## barium vanadium sulfide BaVS₃ (No. 9), at 300 K
r²SCAN results
heat-carrier mean free path (median): 8.3 nm
median group velocity of heat-carrying phonons: 1.9 km/s
median lifetime of the phonons responsible for heat conduction: 4.4 ps

## As2SeS2 (P21/c), at 300 K
r2SCAN+rVV10 results
heat-carrier mean free path (median): 29 nm
median group velocity of heat-carrying phonons: 1.7 km/s
median lifetime of the phonons responsible for heat conduction: 14 ps

## zircon-type YbPO₄, at 600 K
r²SCAN results
heat-carrier mean free path (median): 28 nm
median group velocity of heat-carrying phonons: 3.3 km/s
median lifetime of the phonons responsible for heat conduction: 8.3 ps

## cadmium phosphide CdP₄ (No. 14), at 300 K
r²SCAN results
heat-carrier mean free path (median): 2.9 nm
median group velocity of heat-carrying phonons: 1.7 km/s
median lifetime of the phonons responsible for heat conduction: 2.0 ps

## O3-NaRhO2 (R-3m), at 300 K
r²SCAN results
heat-carrier mean free path (median): 72 nm
median group velocity of heat-carrying phonons: 3.8 km/s
median lifetime of the phonons responsible for heat conduction: 18 ps

## yttrium bromide YBr₃ (No. 148), at 300 K
r2SCAN+rVV10 results
heat-carrier mean free path (median): 11 nm
median group velocity of heat-carrying phonons: 1.3 km/s
median lifetime of the phonons responsible for heat conduction: 7.6 ps

## barium tantalum oxide Ba₂Ta₂O₇ (No. 63), at 600 K
r²SCAN results
heat-carrier mean free path (median): 2.9 nm
median group velocity of heat-carrying phonons: 2.6 km/s
median lifetime of the phonons responsible for heat conduction: 1.4 ps

## thorium titanium oxide ThTi₂O₆ (No. 15), at 300 K
r²SCAN results
heat-carrier mean free path (median): 38 nm
median group velocity of heat-carrying phonons: 2.8 km/s
median lifetime of the phonons responsible for heat conduction: 12 ps

## BaZrGe₂O₇ (No. 5), at 600 K
r²SCAN results
heat-carrier mean free path (median): 5.9 nm
median group velocity of heat-carrying phonons: 2.7 km/s
median lifetime of the phonons responsible for heat conduction: 2.0 ps

## chalcopyrite MgSiP2 (I-42d), at 600 K
r²SCAN results
heat-carrier mean free path (median): 83 nm
median group velocity of heat-carrying phonons: 4.0 km/s
median lifetime of the phonons responsible for heat conduction: 16 ps

## PtGeSe (No. 29), at 600 K
r²SCAN results
heat-carrier mean free path (median): 59 nm
median group velocity of heat-carrying phonons: 2.5 km/s
median lifetime of the phonons responsible for heat conduction: 21 ps

## AgMg2InSe4 (I-42m), at 300 K
r2SCAN+rVV10 results
heat-carrier mean free path (median): 33 nm
median group velocity of heat-carrying phonons: 1.7 km/s
median lifetime of the phonons responsible for heat conduction: 19 ps

## magnesium tantalum oxide MgTa₂O₆ (No. 150), at 600 K
r²SCAN results
heat-carrier mean free path (median): 31 nm
median group velocity of heat-carrying phonons: 3.1 km/s
median lifetime of the phonons responsible for heat conduction: 8.2 ps

## cesium cerium cadmium selenide CsCeCdSe₃ (No. 63), at 300 K
r2SCAN+rVV10 results
heat-carrier mean free path (median): 11 nm
median group velocity of heat-carrying phonons: 1.3 km/s
median lifetime of the phonons responsible for heat conduction: 9.4 ps

## La₄MgSi₃O₁₃ (No. 173), at 300 K
r²SCAN results
heat-carrier mean free path (median): 16 nm
median group velocity of heat-carrying phonons: 2.8 km/s
median lifetime of the phonons responsible for heat conduction: 5.8 ps

## barium magnesium aluminum nitride BaMg₂Al₂N₄ (No. 8), at 300 K
r²SCAN results
heat-carrier mean free path (median): 87 nm
median group velocity of heat-carrying phonons: 3.7 km/s
median lifetime of the phonons responsible for heat conduction: 23 ps

## Zr3Te (I-4), at 300 K
r²SCAN results
heat-carrier mean free path (median): 39 nm
median group velocity of heat-carrying phonons: 2.3 km/s
median lifetime of the phonons responsible for heat conduction: 15 ps

## Cr(SeO3)F (P-1), at 300 K
r2SCAN+U results
heat-carrier mean free path (median): 49 nm
median group velocity of heat-carrying phonons: 3.1 km/s
median lifetime of the phonons responsible for heat conduction: 14 ps

## potassium yttrium scandium sulfide K₃Y₂ScS₆ (No. 12), at 300 K
r2SCAN+rVV10 results
heat-carrier mean free path (median): 27 nm
median group velocity of heat-carrying phonons: 2.9 km/s
median lifetime of the phonons responsible for heat conduction: 8.7 ps

## BaMgTe₂O₇ (No. 40), at 300 K
r²SCAN results
heat-carrier mean free path (median): 28 nm
median group velocity of heat-carrying phonons: 2.6 km/s
median lifetime of the phonons responsible for heat conduction: 9.9 ps

## magnesium aluminum telluride MgAl₂Te₄ (No. 82), at 600 K
r2SCAN+rVV10 results
heat-carrier mean free path (median): 35 nm
median group velocity of heat-carrying phonons: 1.8 km/s
median lifetime of the phonons responsible for heat conduction: 17 ps

## Ti₃SiC₂ (No. 194), at 600 K
r²SCAN results
heat-carrier mean free path (median): 24 nm
median group velocity of heat-carrying phonons: 4.8 km/s
median lifetime of the phonons responsible for heat conduction: 5.4 ps

## beta-Y2NCl3 (C2/m), at 600 K
r²SCAN results
heat-carrier mean free path (median): 10 nm
median group velocity of heat-carrying phonons: 2.4 km/s
median lifetime of the phonons responsible for heat conduction: 4.0 ps

## cesium samarium silver telluride CsSm₂Ag₃Te₅ (No. 63), at 300 K
r2SCAN+rVV10 results
heat-carrier mean free path (median): 32 nm
median group velocity of heat-carrying phonons: 1.4 km/s
median lifetime of the phonons responsible for heat conduction: 16 ps